DFT results

| Compound | Symmetry | Case | Theory | Remark | Result |
|---|---|---|---|---|---|
| F-covered AlN(0001) (3 F per 4 topmost Al) | - | Cl atom (bonded to Al of the surface) of reacted AlCl3 (split into AlCl2 (on Al and F) and Cl (on Al)), coverage 1.00 per nm² | r2SCAN+rVV10 | the slab has an unscreened polarization field; other products may be lower | r(Cl_ads–Al_surf) 2.14 Å; height z (z = 0 at the top heavy atom of the adsorbate-free surface) 0.4 Å |
| third transition state in the aqueous cleavage of the Si-F bond of Si(OSiH3)2(OH)-F (a cluster model of fluorinated SiO2) by water (helped by HF) | - | 3 further explicit waters, etchant at 1 mol/L, associative path; at this point: Si-F breaks and H transfer | B3LYP-D4/C-PCM | - | Si–F(leaving group) distance 2.130 Å; magnitude of the imaginary wavenumber 133 cm⁻¹ |
| amorphous HfO2 bearing 6.7 OH per nm², with adsorbed HCHO | - | coverage 0.84 per nm², reacted: CH3O2 (with OH from the surface, on Hf) | ωB97M-V//r2SCAN+rVV10 | not checked against measurements; one small patch, and a learned potential made the glass; other products may be lower | adsorption energy of the reacted state relative to the gas-phase molecule (negative if exothermic) -1.03 eV |
| amorphous GaZnO_x (Ga/Zn = 2/1) | - | Zn atom (bonded to 5 O; 3.20 Å from the defect) at interstitial H (charge -1; as H on metal; nearest metals Ga at 1.6 Å, Ga at 2.1 Å, Ga at 2.9 Å, Zn at 3.1 Å and Zn at 3.2 Å) | DFT-r2SCAN | not checked against measurements; a learned potential made the glass; usually not the lowest form at this charge; includes a lasting rearrangement of the glass; without the cell's charged background, about 0.2 eV higher per unit of positive charge; with the core hole its sign may differ | ΔEB(Zn 1s, initial state) with respect to the pristine-film Zn average 0.60 eV; Zn 1s BE shift (initial state only, same atom, defective minus pristine) 0.18 eV |
| interstitial O at the coincidence interface of tetragonal MoSi2(110) with TiN(001) | - | most stable interstitial site, one solute atom per 1.06 nm², matched at 6:12 surface cells, rotated by 1.7°, TiN strained by 2.7% and -3.8% | DFT-r2SCAN | not checked against measurements; an idealized interface, with no sites tried inside the TiN | segregation energy, E_seg, with the solute at an interstitial site in bulk MoSi2 as reference (negative for attraction) -3.59 eV |
| rutile (001) TiO2/SnO2 SL | - | 1 and 3 cation planes in turn, stress-free, space group Cmmm | r2SCAN+rVV10 | not checked against measurements | mean bond distance around Sn 2.057 Å; minimum first-shell bond length R_min of Sn 2.032 Å; effective number of neighbours coordinating tin 6; maximum deviation of tin from its ideal crystallographic position 0.03 Å; mean bond distance around Ti 1.972 Å; minimum first-shell bond length R_min of Ti 1.972 Å |
| clean (100)-oriented tungsten surface | - | one impact of a neutral 15 eV He atom, incident along the normal, on a line that passes 1.65 Å from W at the top and 1.80 Å from W at the top, slab at 0 K, at the moment of the greatest force on the projectile | DFT-r2SCAN | not checked against measurements; one trajectory, not a mean | relative potential energy (reference: substrate at rest, projectile far from the surface) 14.11 eV |
| a bilayer of α-In2Se3 (fourfold side down) on α-In2Se3 (fourfold side up) in AcBbA BcCaB stacking | - | at -1% biaxial strain, sites lettered from the bottom, anions in capitals | optB86b-vdW | not checked against measurements; a layer's own planes slip at some shifts, so it may keep its form only by symmetry; sensitive to the choice of valence shells | interlayer gap Δz between the interfacial atomic planes 3.047 Å |
| α-quartz SiO2 | P3221 | Zr on Si's site next to a vacancy of O, charge +1, spin 1/2, about C1 symmetry, nucleus: Zr with 3 O at 1.89 Å, part of the defect, 3.03 Å from the atom with the most spin | DFT-HSE06 | this charge is never the stable one | e²qQ/h (⁹¹Zr) -37.5 MHz; nuclear quadrupole coupling asymmetry η 0.41; net spin within the atom's Voronoi cell 0.280 electrons; local s-channel spin population (PAW-sphere projection) 0.038 electrons; PAW-sphere p spin population of the atom 0.014 electrons; d-orbital spin population in the atom's PAW sphere 0.076 electrons |
| InGaZnO4 | #10 | zinc divacancy (v_{Zn}–v_{Zn}), Ga and Zn ordered in rows, charge -1, spin 1/2, about C1 symmetry, nucleus: In with 6 O at 2.08 to 2.27 Å, 4.67 Å from the atom with the most spin | DFT-HSE06 | the isotropic part lacks core polarization | Fermi contact hyperfine parameter a of ¹¹⁵In -1.35 MHz; ¹¹⁵In anisotropic HF coupling A_aniso (A∥ = A_iso + 2A_aniso) 0.54 MHz |
| C-doped SiGe (F-43m, 7.3×10²⁰ cm⁻³, 3.12% of Si sites substituted) | - | ordered alloy, periodic array of neutral dopants, at the undoped r2SCAN lattice, no spin-orbit coupling | HSE06 on r2SCAN geometries | not checked against measurements | dopant scattering strength for electrons 0.04 eV from the band edge at scattering vector 0.57 Å⁻¹, as rms matrix element times cell volume 7 eV Å³ |
| gas-phase reaction SiH3(NMe2) + NH3 → SiH3(NH2) + HNMe2 | - | - | ωB97M(2)//PBE0-D3(BJ) | not checked against measurements | ΔrH(298 K) 4.4 kJ/mol |
| beta-Si3N4 | #176 | C-O pair (C_{N}–O_{i}), charge 0, spin 1/2, on the N site with 3 Si at a mean 1.74 Å, about Cs symmetry, nucleus: Si with 3 N at 1.72 to 1.73 Å and 1 C at 1.89 Å, 2.54 Å from the atom with the most spin, mean of 2 alike | PBEsol on HSE06 geometries | the isotropic part lacks core polarization | ²⁹Si isotropic hyperfine coupling constant -105 MHz; anisotropic ²⁹Si hyperfine constant b (A∥ = a + 2b) -9.60 MHz |
| an isolated pair of neutral S and Rb atoms | - | lowest electronic state found, spin-unrestricted | scalar-relativistic r2SCAN | - | spin-squared expectation value ⟨S²⟩ at 0.5 Å 3.76; spin-squared expectation value ⟨S²⟩ at 0.6 Å 3.76; spin-squared expectation value ⟨S²⟩ at 0.7 Å 3.76; spin-squared expectation value ⟨S²⟩ at 0.8 Å 3.76; spin-squared expectation value ⟨S²⟩ at 0.9 Å 0.75; spin-squared expectation value ⟨S²⟩ at 1 Å 0.75 |
| diamond (C) | - | substitutional As, charge 0, spin 1/2, about C3v symmetry, nucleus: C with 4 C at 1.53 to 1.55 Å, 4.38 Å from the atom with the most spin, mean of 3 alike | r2SCAN on HSE06 geometries | the cell is far too small for this state; in a test radical the isotropic part was over 25% off the all-electron value | isotropic ¹³C hyperfine coupling constant 38.0 MHz; dipolar part of the ¹³C hyperfine interaction, (A∥ − A_iso)/2 0.41 MHz |
| anatase (TiO2) | - | Al-vacancy pair (Al_{Ti}–v_{O}), charge +2, spin 1/2, about C1 symmetry, nucleus: Al with 5 O at 1.77 to 1.86 Å, part of the defect, 5.69 Å from the atom with the most spin | DD-PBE0 on HSE06 geometries | the defect's images may have set the spin's place; the isotropic part lacks core polarization | ²⁷Al isotropic hyperfine coupling constant -0.16 MHz; axial part b of the aluminum-27 hyperfine interaction (A∥ = A_iso + 2b) 0.09 MHz |
| Ga2Se3 analogue of monolayer α-In2Se3 | - | at -1% biaxial strain, in a form with sixfold metals and the middle anion centred (AbCaB), on the polar form's lattice | r2SCAN+rVV10 | not checked against measurements | ΔE_tot w.r.t. the polar polymorph 418.95 meV per 5-atom cell |
| non-crystalline In–Ga–Zn oxide with [In]:[Ga]:[Zn] = 10:1:1 | - | O atom (bonded to 2 In and 1 Ga; 2.96 Å from the defect) at an O vacancy holding one H (charge -1; as H on metal; the missing O was bonded to 2 In and 1 Ga; nearest metals Ga at 2.0 Å, In at 2.7 Å, In at 3.0 Å, In at 3.1 Å and In at 3.4 Å) | DFT-r2SCAN | not checked against measurements; a learned potential made the glass; it may ionize in a larger cell; metals trap two of the electrons, and in HSE06 such forms are almost never as stable as charge +1; includes a lasting rearrangement of the glass; without the cell's charged background, about 0.2 eV higher per unit of positive charge; with the core hole its sign may differ | ΔEB(O 1s, initial state) with respect to the pristine-film O average 0.01 eV; O 1s BE shift (initial state only, same atom, defective minus pristine) 0.12 eV |
| gaseous Si(NMe2)2(OH)⁻ | - | singlet, anion of: bis(dimethylamido)(hydroxo)silicon | ωB97X-D3(BJ) | - | Si partial atomic charge (Hirshfeld) -0.01 e; minimum Hirshfeld charge of any NMe2 ligand -0.37 e; most positive Hirshfeld fragment charge of a dimethylamido (NMe2) ligand -0.36 e; charge on the hydroxy group from Hirshfeld population analysis -0.27 e |
| sinoite (Si2N2O) | - | N vacancy defect, charge 0, spin 1/2, about C1 symmetry, nucleus: Si with 1 O at 1.65 Å and 2 N at 1.77 Å, 2.77 Å from the atom with the most spin | r2SCAN on HSE06 geometries | a lower, rearranged state exists; the state is in doubt; the isotropic part lacks core polarization | ²⁹Si isotropic hyperfine coupling constant 50.3 MHz; anisotropic ²⁹Si hyperfine constant b (A∥ = a + 2b) -8.81 MHz |
| (001) surface of CuCl2 | - | reaction Cu* + 2 Cl* + HCOOH(g) → Cu vacancy + CuCl(HCOO)(g) + HCl(g) at a top Cu atom (originally bonded to 4 Cl), 1.67 nm² cell | r2SCAN+rVV10 | this method missed its lab check on which materials etch; a lower magnetic state may exist | overall ΔE per removed atom 3.62 eV |
| perovskite PbTiO3 | - | stress-free, space group P4mm, pseudocubic axes a ≤ b ≤ c | DFT-PBEsol | functionals give different forms of the perovskite cell | unit cell parameter a 3.861 Å; b-axis length 3.861 Å; lattice constant c 4.264 Å; V_cell/Z 63.56 Å3 |
| gas-phase dissociative electron attachment e⁻ + RuMeCl3 → RuCl3⁻ + CH3 | - | - | r2SCAN-D4//ωB97X-D3(BJ) | not checked against measurements; a ground state's spin is unsure | thermochemical threshold Eth(0 K) -1.45 eV |
| single gas-phase pair of neutral Li and Cr atoms | - | lowest electronic state found, relative to the separate atoms | scalar-relativistic CCSD(T) | not checked against measurements | pair interaction energy at an interatomic distance of 0.07 Å 9108.7 eV; pair interaction energy at an interatomic distance of 0.1 Å 5382.6 eV; pair interaction energy at an interatomic distance of 0.125 Å 3792.4 eV; pair interaction energy at an interatomic distance of 0.15 Å 2810.4 eV; pair interaction energy at an interatomic distance of 0.2 Å 1680.1 eV; pair interaction energy at an interatomic distance of 0.25 Å 1064.4 eV |
| AbA BcB-stacked parallel heterobilayer of MoSe2 atop WSe2 | - | sites lettered from the bottom, anions in capitals, strained to a common lattice, doped by two symmetric gates, carriers at 300 K, atoms held fixed | r2SCAN+rVV10 | not checked against measurements | fraction of holes in layer 1 from the bottom at p = 3×10¹³ cm⁻² 0.55; fraction of holes in layer 2 from the bottom at p = 3×10¹³ cm⁻² 0.45; fraction of holes in layer 1 from the bottom at p = 1×10¹³ cm⁻² 0.56; fraction of holes in layer 2 from the bottom at p = 1×10¹³ cm⁻² 0.44; fraction of holes in layer 1 from the bottom at p = 0.3×10¹³ cm⁻² 0.56; fraction of holes in layer 2 from the bottom at p = 0.3×10¹³ cm⁻² 0.44 |
| interstitial N in a stack of amorphous Al2O3 between Mo(110) electrodes | - | 1.3 Å from the electrode's outer plane at interface 1, 8.9×10¹³ per cm² | DFT-PBEsol | one site in one model; only its sign was checked against measurements | ΔΦB,n (> 0 when the effective work function increases) -0.07 eV |
| Co substituting for Si at the asymmetric 61.9° grain boundary (1 -5 5)/(-7 -1 1) (Σ17) in fluorite CoSi2 | - | lowest arrangement found, 3.96 antisite atoms per nm² | DFT-PBEsol | not checked against measurements; may depend on the cell's size | mean energy of segregation per antisite defect from a substitutional lattice site in bulk CoSi2 (negative if exothermic) -1.74 eV |
| two Mg atoms substituting for Zn, paired, at the 180° domain wall on (21-30) in wurtzite ZnO | - | an IDB* with a kink every 2½ cells, whose step moves those kinks, charge 0, defect at (0.333, 0.667, 0) and (-0.333, 0.333, -0.5) of the non-polar parent's cell, one defect per 89 Å² of wall | LDA on r2SCAN+rVV10 geometries | not checked against measurements | trapping energy of the defect at the domain wall, positive if attractive 0.027 eV; energy difference between the two domains (absolute value) 0.000 eV |
| a-SiOCN containing 11 at.% H (Si40O40N18C10H14 cell) | - | reaction Si-O + H2O → Si-OH + H-O of one molecule with one Si-O bond, at one 1.67 Å bond picked for a low product, with the attacked Si bonded to 3 O and 1 C, and the leaving O to 2 Si at an angle of 172° to the bond | rev-vdW-DF2 on r2SCAN+rVV10 geometries | the same calculation in r2SCAN+rVV10 missed its lab check on reaction energies; the glass is a bond-switching model | reaction energy relative to the gas-phase molecule and the pristine glass (negative = exothermic) -0.85 eV |
| polar o-Hf0.5Zr0.5O2 with 3.12% of the cations replaced by C | - | stress-free, one quasi-random Zr16Hf15CO64 cell, single domain, axis 1 the long one and 3 along the polarization as counted from fluorite | DFT-r2SCAN | not checked against measurements | piezoelectric coefficient d33 -1.0 pm/V; piezoelectric coefficient d31 -3.8 pm/V; piezoelectric coefficient d32 -2.2 pm/V; piezoelectric coefficient d15 -3.6 pm/V; piezoelectric coefficient d24 6.5 pm/V; d33,f with in-plane substrate clamping, along c -2.74 pm/V |
| (100) surface of HfF4 | - | reaction Hf(NMe2)3* + F* → Hf vacancy + HfF(NMe2)3(g) at a top Hf atom (originally bonded to 6 F), 1.52 nm² cell | rev-vdW-DF2//r2SCAN+rVV10 | not checked against measurements; a state may be metastable | energy change on desorption of the etch product 2.25 eV |
| Al substituting for Co at the coincidence interface of Si-terminated CoSi2(111) with β-Si3N4(0001) | - | most stable site, one solute atom per 0.49 nm², matched at 4:1 surface cells, rotated by 0°, Si3N4 strained by -1.2% and -1.2% | DFT-r2SCAN | an idealized interface, with no sites tried inside the Si3N4 | d_min(Al-Si) at the Al solute 2.48 Å; d_min(Al-N) at the Al solute 3.35 Å; d_min(Al-Co) at the Al solute 3.40 Å; Al solute charge from Bader analysis 1.91 e; atomic volume of the Al solute (Voronoi) 15.4 Å3 |